Within r2SCAN meta-GGA, the (001) surface of orthorhombic Ag2SO4 (Fddd) (on: cation) is found to have a H2O adsorption energy at a metal or metalloid cation site of -0.88 eV, a NH3 adsorption energy at a metal or metalloid cation site of -1.14 eV and a cation-site adsorption energy of H2O relative to that of NH3 of 0.26 eV.
CoGa(BO3)2(10-14) (R-3) (on: cation) was studied in r2SCAN meta-GGA, where its H2O adsorption energy at a metal or metalloid cation site equals -1.61 eV, its NH3 adsorption energy at a metal or metalloid cation site equals -2.14 eV and its cation-site adsorption energy of H2O relative to that of NH3 equals 0.53 eV.
The (0001) surface of NdSb5O12 (R-3m) (on: cation) was studied in r2SCAN meta-GGA (remark: with the H2O split), where its H2O adsorption energy at a metal or metalloid cation site equals -0.77 eV and its cation-site adsorption energy of H2O relative to that of NH3 equals -0.05 eV.
ramsdellite titanium dioxide(001) (Pnma) (on: cation) was studied in r²SCAN+U, where its H2O adsorption energy at a metal or metalloid cation site equals -0.93 eV, its NH3 adsorption energy at a metal or metalloid cation site equals -1.13 eV and its cation-site adsorption energy of H2O relative to that of NH3 equals 0.20 eV.
The (100) surface of zircon-type ScVO4 (I41/amd) (on: cation) was studied in r2SCAN meta-GGA, where its H2O adsorption energy at a metal or metalloid cation site equals -0.83 eV and its NH3 adsorption energy at a metal or metalloid cation site equals -0.95 eV.
Within r2SCAN meta-GGA, NiTi7O16(210) (P-1) (on: cation) is found to have a H2O adsorption energy at a metal or metalloid cation site of -1.58 eV, a NH3 adsorption energy at a metal or metalloid cation site of -2.12 eV and a cation-site adsorption energy of H2O relative to that of NH3 of 0.54 eV.
Within r²SCAN+U, ZnFe7Si4O16(010) (Pc) (on: cation) is found to have a H2O adsorption energy at a metal or metalloid cation site of -0.98 eV, a NH3 adsorption energy at a metal or metalloid cation site of -1.34 eV and a cation-site adsorption energy of H2O relative to that of NH3 of 0.36 eV.
The (01-18) surface of CoInGa2(BO3)4 (R-3) (on: cation) was studied in r2SCAN meta-GGA, where its H2O adsorption energy at a metal or metalloid cation site equals -1.58 eV, its NH3 adsorption energy at a metal or metalloid cation site equals -2.15 eV and its cation-site adsorption energy of H2O relative to that of NH3 equals 0.57 eV.
Within r2SCAN meta-GGA, the (010) surface of Ba2Ru7O18 (P-1) (remark: with the H2O split) is found to have a H2O adsorption energy at a metal or metalloid cation site of -1.56 eV and a cation-site adsorption energy of CO relative to that of H2O of 0.36 eV.
Within r2SCAN meta-GGA, the (011) face of Y-211 (Y211) (on: cation) (remark: with the H2O split) is found to have a H2O adsorption energy at a metal or metalloid cation site of -2.13 eV and a cation-site adsorption energy of CO relative to that of H2O of 1.26 eV.
Within r2SCAN meta-GGA, CuAlSi2O6(110) (C2/c) (on: cation) is found to have a H2O adsorption energy at a metal or metalloid cation site of -0.75 eV, a NH3 adsorption energy at a metal or metalloid cation site of -0.95 eV and a cation-site adsorption energy of H2O relative to that of NH3 of 0.20 eV.
alpha-gallium oxide(0001) (R-3c) (on: cation) was studied in r2SCAN meta-GGA (remark: with the H2O split), where its H2O adsorption energy at a metal or metalloid cation site equals -1.25 eV and its cation-site adsorption energy of H2O relative to that of NH3 equals 0.14 eV.
Within r²SCAN+U, the (111) surface of V2Mo3O12 (C2/c) (on: cation) is found to have a H2O adsorption energy at a metal or metalloid cation site of -1.15 eV, a NH3 adsorption energy at a metal or metalloid cation site of -1.52 eV and a cation-site adsorption energy of H2O relative to that of NH3 of 0.37 eV.
Within r²SCAN+U, Ca3V17O20(01-15) (R-3m) (remark: with the H2O split) is found to have a H2O adsorption energy at a metal or metalloid cation site of -0.96 eV and a cation-site adsorption energy of CO relative to that of H2O of -0.32 eV.
The (103) surface of Ti2O3 (Immm) (on: cation) was studied in r²SCAN+U (remark: with the H2O split), where its H2O adsorption energy at a metal or metalloid cation site equals -0.97 eV and its cation-site adsorption energy of H2O relative to that of NH3 equals 0.08 eV.
Within r²SCAN+U, pyrochlore tungsten trioxide(100) (on: cation) (remark: with the H2O split) is found to have a H2O adsorption energy at a metal or metalloid cation site of -1.52 eV and a cation-site adsorption energy of H2O relative to that of NH3 of 0.35 eV.
Within r²SCAN+U, MnTi2O6(131) (Fddd) (on: cation) (remark: with the H2O split) is found to have a H2O adsorption energy at a metal or metalloid cation site of -1.10 eV and a cation-site adsorption energy of H2O relative to that of NH3 of 0.40 eV.
Mg2FeTa2O8(100) (C2/c) was studied in r²SCAN+U, where its H2O adsorption energy at a metal or metalloid cation site equals -0.93 eV, its NH3 adsorption energy at a metal or metalloid cation site equals -1.02 eV and its cation-site adsorption energy of H2O relative to that of NH3 equals 0.10 eV.
Within r²SCAN+U, Hg2Ni3O8(100) (C2/m) (on: cation) is found to have a H2O adsorption energy at a metal or metalloid cation site of -0.89 eV, a NH3 adsorption energy at a metal or metalloid cation site of -1.26 eV and a cation-site adsorption energy of H2O relative to that of NH3 of 0.37 eV.
Within r²SCAN+U, the (021) surface of SrMoO3 (C2/m) (remark: with the H2O split) is found to have a H2O adsorption energy at a metal or metalloid cation site of -1.62 eV and a cation-site adsorption energy of H2O relative to that of NH3 of -0.33 eV.
monoclinic lutetium oxide(20-1) was studied in r2SCAN meta-GGA (remark: with the H2O split), where its H2O adsorption energy at a metal or metalloid cation site equals -0.94 eV and its cation-site adsorption energy of H2O relative to that of NH3 equals -0.11 eV.
Within r²SCAN+U, Y2HgMn4Te4O24(001) (P-1) (on: cation) is found to have a H2O adsorption energy at a metal or metalloid cation site of -1.27 eV, a NH3 adsorption energy at a metal or metalloid cation site of -2.01 eV and a cation-site adsorption energy of H2O relative to that of NH3 of 0.74 eV.
Within r2SCAN meta-GGA, Ce7Y2Pt2Pa2O24(112) (Cm) (remark: with the H2O split) is found to have a H2O adsorption energy at a metal or metalloid cation site of -1.84 eV and a cation-site adsorption energy of H2O relative to that of NH3 of 0.53 eV.
Within r2SCAN meta-GGA, CdGeTeO6(0001) (P312) (on: cation) is found to have a H2O adsorption energy at a metal or metalloid cation site of -1.18 eV, a NH3 adsorption energy at a metal or metalloid cation site of -1.44 eV and a cation-site adsorption energy of H2O relative to that of NH3 of 0.26 eV.
Mn2GeO6(210) (Pbcn) was studied in r2SCAN meta-GGA, where its H2O adsorption energy at a metal or metalloid cation site equals -1.59 eV, its NH3 adsorption energy at a metal or metalloid cation site equals -1.92 eV and its cation-site adsorption energy of H2O relative to that of NH3 equals 0.33 eV.
Within r2SCAN meta-GGA, ordered Zr0.0625Ti0.9375O2(101) (I-4m2) (on: cation) is found to have a H2O adsorption energy at a metal or metalloid cation site of -1.01 eV, a NH3 adsorption energy at a metal or metalloid cation site of -1.22 eV and a cation-site adsorption energy of H2O relative to that of NH3 of 0.22 eV.
The (001) surface of Na5CuHf3Te3O18 (P-1) (on: cation) was studied in r2SCAN meta-GGA, where its H2O adsorption energy at a metal or metalloid cation site equals -0.63 eV, its NH3 adsorption energy at a metal or metalloid cation site equals -0.70 eV and its cation-site adsorption energy of H2O relative to that of NH3 equals 0.08 eV.
Within r2SCAN meta-GGA, alpha-strontium metatantalate(010) (on: cation) is found to have a H2O adsorption energy at a metal or metalloid cation site of -1.11 eV, a NH3 adsorption energy at a metal or metalloid cation site of -1.13 eV and a cation-site adsorption energy of H2O relative to that of NH3 of 0.02 eV.
In8ZrRu(BO3)10(013) (P-1) (on: cation) was studied in r2SCAN meta-GGA (remark: with the H2O split), where its H2O adsorption energy at a metal or metalloid cation site equals -1.77 eV and its cation-site adsorption energy of CO relative to that of H2O equals -1.25 eV.
nickel dichromate(001) (P21) (on: cation) was studied in r²SCAN+U, where its H2O adsorption energy at a metal or metalloid cation site equals -1.02 eV, its NH3 adsorption energy at a metal or metalloid cation site equals -1.50 eV and its cation-site adsorption energy of H2O relative to that of NH3 equals 0.48 eV.
Mn11Sb2O14(0001) (R-3m) (on: cation) was studied in r²SCAN+U (remark: with the H2O split), where its H2O adsorption energy at a metal or metalloid cation site equals -0.70 eV.
Within r2SCAN meta-GGA, Ti4TaNbO13(001) (P2/m) (on: cation) is found to have a H2O adsorption energy at a metal or metalloid cation site of -0.62 eV, a NH3 adsorption energy at a metal or metalloid cation site of -0.84 eV and a cation-site adsorption energy of H2O relative to that of NH3 of 0.21 eV.